Calculated properties

reaction Ru(CH2CHCH2)2(cod)* → Ru(CH2CHCH2)(cod)* + CH2CHCH2* on Ru(0001) precovered with 10.1 H per nm², 1.59 nm² cell, cod: 1,5-cyclooctadiene by harmonic transition-state theory on r2SCAN+rVV10//rev-vdW-DF2 (remark: the same calculation in rev-vdW-DF2 missed its lab check on clean surfaces' barriers; the search may have missed a lower arrangement of the layer; any barrier to entering the layer is left out; may be too fast, as any rise to the separated fragments isn't counted) -> common logarithm of the reaction probability per surface collision from the gas phase at 300 °C, layer blocking not included 0.0
dissociation of adsorbed MoOCl3 into adsorbed MoOCl2 and Cl on CH3-precovered Mo(110) (7.1 CH3 per nm²), supercell area of 1.12 nm² by harmonic transition-state theory on RPBE//rev-vdW-DF2 (remark: the barrier may be too high, as the path starts above the reactants' lowest state; the saddle has no imaginary mode on a rigid slab; the layer rearranges into a higher form than its reference, and a lower one may exist; an earlier saddle may be higher; may be too fast, as any rise to the separated fragments isn't counted) -> common logarithm of the reaction probability per surface collision from the gas phase at 300 °C, layer blocking not included -18.6
bond cleavage in H2O2* to yield OOH* and H* on Rh(111) with an acetylacetonate adlayer of 1.9 ligands nm⁻², 1.57 nm² cell, acac: acetylacetonate by harmonic transition-state theory on rev-vdW-DF2 (remark: this method missed its lab check on clean surfaces' barriers; any barrier to entering the layer is left out; only an estimate, as no saddle converged; may be too fast, as any rise to the separated fragments isn't counted; a reactant or product has no intact minimum; further bonds break past the saddle) -> common logarithm of the reaction probability per surface collision from the gas phase at 300 °C, layer blocking not included -0.4
dissociation of adsorbed Ir(CH2CHCH2)(CO)3 into adsorbed Ir(CH2CHCH)(CO)3 and H on CH2CHCH2-precovered Ir(111) (3.1 CH2CHCH2 per nm²), supercell area of 1.61 nm² by harmonic transition-state theory on rev-vdW-DF2 (remark: this method missed its lab check on clean surfaces' barriers; the barrier may be far too high, as the path may not begin at the reactant's lowest pose; may be too fast, as any rise to the separated fragments isn't counted) -> common logarithm of the reaction probability per surface collision from the gas phase at 300 °C, layer blocking not included 0.0